With PET-OMat-S (machine-learned potential), we obtain for GaIn3N2As2 in Pm a bulk modulus of 76 GPa.

Calculations on Ga3Al2InN6 in Pm with PET-MAD-S 1.6 (machine-learned potential) yield a bulk modulus of 188 GPa.

With PET-OMat-S+D3(BJ) (machine-learned potential), we obtain for Co2SbAsS2 in P21 a bulk modulus of 139 GPa.

Calculations on ZrHf4C2N3 in Imm2 with PET-OMat-S (machine-learned potential) yield a bulk modulus of 241 GPa.

With MACE-MPA-0 (machine-learned potential), we obtain for YMn6Si4Ge2 in P6/mmm a bulk modulus of 119 GPa.

In the lab, AgMg (Pm-3m) shows a bulk modulus of 65.5 GPa (beta', single crystal, 300 K, from single-crystal elastic constants). With DFT (LDA), we obtain for CsCl-type AgMg a bulk modulus of 82 GPa.

In experiments on BN (F-43m), the bulk modulus is 387 GPa (cubic). With PET-OMAD-S+D3(BJ) (machine-learned potential), we obtain for c-BN a bulk modulus of 372 GPa.

With SevenNet-0 (machine-learned potential), we obtain for Ta2SnCaO7 in Imma a bulk modulus of 146 GPa.

With PET-OMAD-S (machine-learned potential), we obtain for InAl3Hg2Se8 in C2 a bulk modulus of 33 GPa.

With PET-OMat-S (machine-learned potential), we obtain for Pd2NiPt2 in Cm a bulk modulus of 193 GPa.

With PET-OMat-S (machine-learned potential), we obtain for Cd5SSe4 in Imm2 a bulk modulus of 46 GPa.

Calculations on Nb2TaC3 in R32 with PET-MAD-S 1.6 (machine-learned potential) yield a bulk modulus of 231 GPa.

Calculations on BaCa2F6 in P-3m1 with SevenNet-l3i5 (machine-learned potential) yield a bulk modulus of 68 GPa.

With SevenNet-0 (machine-learned potential), we obtain for H4Pb2CuO4BrCl in P4mm a bulk modulus of 28 GPa.

With DFT-r2SCAN, we obtain for Ga3In2AlSb6 in P31m a bulk modulus of 48 GPa.

With DFT-PBE, we obtain for Al3InP2AsSb in Pmm2 a bulk modulus of 63 GPa.

Measurements on CdSe (P63mc) find a bulk modulus of 53 GPa. With PBE+D3(BJ), we obtain for zinc-blende CdSe in F-43m a bulk modulus of 49 GPa.

With EAM (force field), we obtain for Fe2AlCo3 in P-3m1 a bulk modulus of 163 GPa.

Calculations on Al6Co in I4/mmm with SevenNet-l3i5 (machine-learned potential) yield a bulk modulus of 106 GPa.

Calculations on ZrSiC2 in P63mc with PET-OMAD-S (machine-learned potential) yield a bulk modulus of 160 GPa.

Experimentally, Th (Fm-3m) has a bulk modulus of 57.7 GPa (cubic, 298 K). Calculations on fcc Th with DFT-PBEsol yield a bulk modulus of 61 GPa.

With DFT-PBEsol, we obtain for In2GaSb3 in Imm2 a bulk modulus of 47 GPa.

With PET-OMAD-S+D3(BJ) (machine-learned potential), we obtain for BiSb3Se2Te4 in Pm a bulk modulus of 47 GPa.

Calculations on SnZnMgGeN4 in P1 with PET-OMat-S (machine-learned potential) yield a bulk modulus of 134 GPa.

With MEAM (force field), we obtain for Ni2Co3 in C2/m a bulk modulus of 201 GPa.

With MACE-MPA-0+D3(BJ) (machine-learned potential), we obtain for SnZrS4 in P2/m a bulk modulus of 47 GPa.

Calculations on InGa3PBiSb2 in Cm with PET-OMAD-S (machine-learned potential) yield a bulk modulus of 49 GPa.

With EAM (force field), we obtain for PdNiPt2Fe2 in P1 a bulk modulus of 199 GPa.

Calculations on ScZr2CN2 in P3m1 with PET-MAD-S 1.6 (machine-learned potential) yield a bulk modulus of 201 GPa.

Calculations on ScSiGeNbTe8 in Cm with PET-OMAD-S (machine-learned potential) yield a bulk modulus of 31 GPa.

With DFT-PBEsol, we obtain for K2MgH2F2 in I4/mmm a bulk modulus of 34 GPa.

Calculations on PdZr3Cu4 in Im-3m with EAM (force field) yield a bulk modulus of 128 GPa.